Computed values

r2SCAN+U gives a (11-20) slab of CrInF6 in R-3, #148 (F termination above F and F, from the bulk band edges) an ionization potential of 9.17 eV. r²SCAN predicts that a random mixed crystal of W0.476Mo0.524Si2 in I4/mmm, #139 has an average first-neighbour W–Si interatomic distance of 2.61 angstrom and an average first-neighbour Mo–Si interatomic distance of 2.61 angstrom. r2SCAN with HSE06 band edges predicts that Ga on In's site in Ba2InGaO5 in Imma has a zero-phonon transition energy for electron capture by the q = +1 defect of 2.63 eV, a Franck–Condon shift for electron capture at charge +1 of 1.02 eV, a mean phonon energy ħω for electron capture at q = +1 of 47 meV, a Huang–Rhys factor S (lower bound, electron capture, q = +1) of 21.8, a classical electron capture barrier for charge state +1 of 0.63 eV and an emission peak energy for radiative electron capture in charge state +1 of 1.61 eV. r²SCAN gives a (1 1 0) slab of L12 Ga3Sc in Pm-3m, #221 (a half layer of Ga termination above ScGa) a surface energy γ of 1.07 J/m². r2SCAN+rVV10 with HSE06 band edges gives a Se antisite on the Te site (Se_Te) in ordered MgTe0.25Se0.75 in R3m, #160 (growth conditions giving the lowest defect formation energy) a formation energy (EF = Eg/2) of -0.09 eV. r2SCAN+rVV10 with HSE06 band edges gives ordered CdSe0.5S0.5 in P3m1, #156 a p-type Fermi-level pinning energy relative to the valence band maximum of -0.19 eV and an n-type Fermi-level limit below the conduction band edge of -0.82 eV. r2SCAN+rVV10 gives a (1 0 -1) slab of zirconium triselenide in P21/m, #11 (Se termination above 2 Se) a surface energy γ of 0.36 J/m². r²SCAN predicts that a (11-20) slab of CuMg4La in P-62m, #189 (Mg termination above 2 Mg and, on the other side, Mg termination above 2 La) has an avg. surface energy γs of 0.91 J/m² and a tensile surface stress averaged over both faces and all in-plane directions of 0.6 N/m. r²SCAN gives a self-trapped hole in Cu2CdSnS4 in Pmn21 (remark: no self-trapped carrier was found) an EST of 0.00 eV. HSE06 gives Ba on Hf's site next to Sc on Hf's site in monoclinic HfO2 in P21/c (remark: the host may rearrange around Ba_Hf–Sc_Hf(-1)) a metastable (1-/2-) double acceptor level above the valence band of 2.12 eV and a metastable (1-/2-) double acceptor level below the conduction band of 3.57 eV. r²SCAN gives a (1 0 -1) slab of HP2-silicon disulfide (Si termination above 4 S, from the bulk band edges) a CBM depth below vacuum of 4.02 eV. HSE06 gives a (2 1 0) slab of ordered Cd0.25Zn0.75Se in P-43m, #215 (a half layer of Zn termination above Se, Zn (out of CdZn) and Se, from the bulk band edges) an ionization potential of 6.04 eV. r2SCAN+rVV10 with HSE06 band edges gives Sb on Al's site in In3AlSb4 in P-43m a zero-phonon transition energy for electron capture by the q = +2 defect of 0.55 eV, a Franck–Condon shift for electron capture at charge +2 of 0.10 eV, a mean phonon energy ħω for electron capture at q = +2 of 17 meV, a Huang–Rhys factor S (lower bound, electron capture, q = +2) of 6.2, a classical electron capture barrier for charge state +2 of 0.47 eV and an emission peak energy for radiative electron capture in charge state +2 of 0.44 eV. r2SCAN with HSE06 band edges gives an interstitial H atom (H_i) in CaGaO4B in Ccc2, #37 a (1+/1-) transition level above the valence band of 4.33 eV and a (1+/1-) transition level below the conduction band of 1.53 eV. r²SCAN gives a (0 1 1) slab of rubidium peroxide in Immm, #71 (Rb termination above O) (remark: The ionisation energy lies outside the usual range, so it may be wrong) a directionally averaged tensile surface stress of 0.6 N/m. PBE0 gives a F–F defect pair (F_i–F_O) in baddeleyite (zirconium oxide) (remark: F_O–F_i can rearrange into a lower defect; the host may rearrange around F_i(0); F_i can rearrange into a lower defect) a complex binding energy for F_O[1+] + F_i[0] → (F_O–F_i)[1+] (energy released on pairing) of 0.06 eV. r²SCAN predicts that a neutral O vacancy (V_O) in orthorhombic strontium stannate in Pnma, #62 (4c position, (x, y, z) = (0.49, 0.25, 0.57), oxygen-rich environment) has an unrelaxed defect formation energy of 4.88 eV and a variation of the total magnetic moment of 0.0 μ_B. r2SCAN with HSE06 band edges gives an O vacancy (V_O) in SnTi2O6 in P-31m, #162 (growth conditions giving the lowest defect formation energy) (remark: further charges may be stable) a formation energy (EF = Eg/2) of -0.34 eV. r2SCAN+rVV10 with HSE06 band edges predicts that interstitial Sr in Sr2ZnP2 in Cmc21 (remark: further charges may be stable) has a zero-phonon line (ZPL) for hole capture at q = +1 of 1.16 eV, a reorganisation energy λ for hole capture by a centre of charge +1 of 0.42 eV, an average phonon energy for hole capture in charge state +1 of 20 meV, a lower bound on the Huang–Rhys factor S for hole capture in charge state +1 of 20.9, a classical activation energy for non-radiative capture of a hole by the defect with charge +1 of 0.32 eV and a free-to-bound emission peak (radiative hole capture, initial q = +1) of 0.73 eV. HSE06 predicts that a Zr–C defect pair (Zr_Ga–C_O) in monoclinic gallia (remark: C_O–Zr_Ga(+5) has rearranged away from the named sites; C_O–Zr_Ga(+5) may not be converged; C_O–Zr_Ga(+4) has rearranged away from the named sites; C_O–Zr_Ga(+4) may not be converged) has a (5+/4+) transition level above the valence band of 1.77 eV and a (5+/4+) transition level below the conduction band of 2.41 eV. r2SCAN+rVV10 with HSE06 band edges gives interstitial K in K2GeSe3 in P-1 a no. of unpaired e⁻ (charge +1) of 0.00 and a no. of unpaired e⁻ (charge 0) of 1. RPA+ on HSE06's orbitals gives interstitial C diffusion in zinc-blende boron arsenide (charge state 0, unpaired electrons: 2) (remark: If the spin changes on the way, to 0 unpaired electrons, the barrier in r2SCAN could be as low as 0.84 eV; If the spin changes on the way, to 0 unpaired electrons, the barrier in HSE06 could be as low as 0.78 eV; this method missed its lab check) a three-dimensional diffusion barrier of 0.98 eV. r2SCAN+U predicts that a (1 0 1) slab of TiK2F5 in Pnma, #62 (2 K termination above KF2) has a surface energy γ of 0.31 J/m². r2SCAN+rVV10 with HSE06 band edges predicts that Al replacing Mg (Al_Mg) in BiMgBa2Sb in Cmc21, #36 (growth conditions giving the lowest defect formation energy) has a formation energy (EF = Eg/2) of 0.33 eV. r²SCAN predicts that a (1 1 -1) slab of AlCuTeSe in Cc, #9 (Cu termination above Se, from the bulk band edges) has a CBM depth below vacuum of 3.55 eV. r²SCAN predicts that a small electron polaron in SnSrTeO6 in P312, #149 has an EST of 0.21 eV, an energy level below the conduction band minimum of 1.64 eV and a lattice distortion energy of 1.43 eV. HSE06 predicts that a (0 1 0) slab of Ga2InCl7 in Pna21, #33 (Cl termination above a half layer of Cl and Cl, from the bulk band edges) has a CBM depth below vacuum of 2.77 eV. HSE06 predicts that a Si–Si defect pair (Si_Ga–Si_Ga) in CuAu-I ordered In0.5Ga0.5As (compositionally ordered alloy) (remark: Si_Ga–Si_Ga(+2) can rearrange into a lower defect) has a complex binding energy for Fermi level at the valence band maximum (energy released on pairing) of -0.30 eV, a complex binding energy for Fermi level in the middle of the gap (energy released on pairing) of -0.30 eV, a complex binding energy for Fermi level at the conduction band minimum (energy released on pairing) of -0.30 eV and a complex binding energy for neutral pair from neutral constituents (energy released on pairing) of -0.30 eV. DD-RSH-CAM predicts that a P vacancy (V_P) in Ca3Si8P14 in P21/c, #14 (on the 4e position, fractional coordinates 0.16, 0.55, 0.87) (remark: further charges may be stable) has a (1+/0) donor level above the valence band of 0.76 eV, a donor ionization energy (1+/0) of 0.80 eV, an acceptor ionization energy (0/1-) of 1.34 eV and a (0/1-) acceptor level below the conduction band of 0.21 eV. HSE06 predicts that a Sr vacancy (V_Sr) in ordered Sr0.75Ca0.25O in Cmmm, #65 (2a (0, 0, 0)) (remark: further charges may be stable) has a (1-/2-) double acceptor level above the valence band of 0.68 eV and a (1-/2-) double acceptor level below the conduction band of 4.13 eV. r2SCAN with HSE06 band edges gives a Sr antisite on the Ba site (Sr_Ba) in Sr4Ba3O7 in Immm, #71 (2a site (0, 0, 0), most favorable growth conditions for the defect) (remark: Its formation energy is below zero at every Fermi level, so either the crystal takes up this defect in bulk, or a competing phase that would limit it isn't listed) a formation energy (EF = Eg/2) of -0.35 eV. r2SCAN+rVV10 gives a (0 1 0) slab of meyerhofferite (CaB3O3(OH)5·H2O) (H (out of O2H) termination above H, 2 O (out of O2H) and H) a directionally averaged tensile surface stress of 0.0 N/m.